Computed values

trigonal ordered Si0.5Sn0.5 (space group P-3m1) was studied in AM05 (remark: without LO-TO splitting), where its highest optical phonon frequency at Γ equals 456 cm^-1.